Computed values

LDA run on ScZr2ZnN (P4/mmm, No. 123) finished: N(E) within ~0.2 eV of EF = 0.453 states/eV per atom, Hill-averaged shear modulus GH = 92.28 GPa, Young's modulus (Voigt–Reuss–Hill average) = 229.5 GPa, elastic stiffness constant C11 = 325.0 GPa, elastic stiffness constant C12 = 81.35 GPa, elastic stiffness constant C13 = 65.17 GPa
r2SCAN run on In4AuCu (I422, No. 97) finished: N(E) within ~0.2 eV of EF = 0.370 states/eV per atom
r2SCAN run on Mg2La2Pd (I4/mmm, No. 139), (001) biaxial strain, ε∥ = +3%, ε⊥ = 0 (remark: doubtful) finished: N(E) within ~0.2 eV of EF = 0.700 states/eV per atom
LDA run on YRu2P2 (I4/mmm, No. 139) finished: N(E) within ~0.2 eV of EF = 0.390 states/eV per atom
r2SCAN run on NiRhCu8 (P2/m, No. 10) finished: N(E) within ~0.2 eV of EF = 0.508 states/eV per atom
PBEsol run on Lu2CrAuC (P4/mmm, No. 123), under an applied pressure of 4 GPa finished: N(E) within ~0.2 eV of EF = 0.497 states/eV per atom, degree of spin polarisation around EF = 16.25 %
PBEsol run on bismuth oxytelluride (I4/mmm, No. 139), -0.8% equibiaxial strain in (001) finished: N(E) within ~0.2 eV of EF = 0.062 states/eV per atom, E_strain = 1.402 meV per atom, average in-plane normal stress (+ tensile, − compressive) = -1.409 GPa
HSE06 run on Mo2WTiSi4 (Pmm2, No. 25) finished: N(E) within ~0.2 eV of EF = 0.340 states/eV per atom
rMS-RPBEl run on PtAl4Si (R-3m) finished: N(E) within ~0.2 eV of EF = 0.296 states/eV per atom
rev-vdW-DF2 run on MgLaPd2Ge (I-4m2, No. 119) finished: N(E) within ~0.2 eV of EF = 0.698 states/eV per atom
LDA+SOC run on TiZr2Mo (Fm-3m, No. 225) finished: N(E) within ~0.2 eV of EF = 2.043 states/eV per atom
vdW-DF2 run on Ir5Pt (Cmmm, No. 65), +2% equibiaxial strain in (001) finished: N(E) within ~0.2 eV of EF = 1.343 states/eV per atom, E_strain = 15.41 meV per atom, average in-plane normal stress (+ tensile, − compressive) = 7.366 GPa
LDA run on Sr2AgGa (P4/mmm) (remark: doubtful) finished: N(E) within ~0.2 eV of EF = 0.658 states/eV per atom, average vF = 4.138 10⁵ m/s
LDA run on CaCo2SiSb (I4mm, No. 107), (001) biaxial strain, ε∥ = +2.4%, ε⊥ = 0 finished: N(E) within ~0.2 eV of EF = 0.777 states/eV per atom
r2SCAN run on TiRhNi2 (I4/mmm), at 4.5 GPa finished: N(E) within ~0.2 eV of EF = 0.629 states/eV per atom, average vF = 2.635 10⁵ m/s, degree of spin polarisation around EF = -48.75 %, maximum atom-resolved spin moment = 0.510 μ_B
r2SCAN+rVV10 run on D019 WCo3 (P6_3/mmc, No. 194), (0001) biaxial strain, ε∥ = -3%, ε⊥ = 0 finished: N(E) within ~0.2 eV of EF = 0.596 states/eV per atom, degree of spin polarisation around EF = 16.35 %, maximum atom-resolved spin moment = 0.606 μ_B, E_strain = 51.69 meV per atom, average in-plane normal stress (+ tensile, − compressive) = -26.64 GPa
revTPSS run on SnSi7 (P3m1), +3.6% biaxial strain in the (0001) plane, other dimensions held finished: N(E) within ~0.2 eV of EF = 0.065 states/eV per atom
HSE06 run on HfZr3CN3 (Pm-3m, No. 221) finished: N(E) within ~0.2 eV of EF = 0.222 states/eV per atom
rVV10+SOC run on Hf2VS3Te3 (P3m1, No. 156), using the Hf2NbS3Te3 cell parameters finished: N(E) within ~0.2 eV of EF = 0.480 states/eV per atom, maximum atom-resolved spin moment = 1.437 μ_B, maximum absolute site-resolved orbital moment m_orb = 0.029 μ_B
HSE06 run on Mg2Cu3P (R-3m, No. 166) finished: N(E) within ~0.2 eV of EF = 0.241 states/eV per atom
PBEsol run on Ta2PtPd (Cmmm), +1.5% biaxial strain in the (001) plane finished: N(E) within ~0.2 eV of EF = 0.631 states/eV per atom, average vF = 5.474 10⁵ m/s, average in-plane normal stress (+ tensile, − compressive) = 7.475 GPa
PBEsol+SOC run on Fe6ZnSi (P4/mmm, No. 123) finished: N(E) within ~0.2 eV of EF = 0.828 states/eV per atom, maximum atom-resolved spin moment = 2.413 μ_B, maximum absolute site-resolved orbital moment m_orb = 0.063 μ_B
MS-PBEl run on CoRh2In (Fm-3m, No. 225) finished: N(E) within ~0.2 eV of EF = 0.571 states/eV per atom, average vF = 4.006 10⁵ m/s, degree of spin polarisation around EF = 10.72 %, maximum atom-resolved spin moment = 2.101 μ_B
optB86b-vdW run on Mo2Ta2C3 (C2/m, No. 12) finished: N(E) within ~0.2 eV of EF = 0.417 states/eV per atom